First-principles data

O₄SnZn₂ [P4₁22], Ag interstitial / HSE06 (remark: the guest may have taken a host atom's site) / d_min(Ag–O), q = +3 1.98 Å
HfO₄Si [I4₁/amd], Ag on the Si site / HSE06 / d_min(Ag–O), q = -3 1.98 Å / Δr(Ag) from the lattice site, q = -3 0.86 Å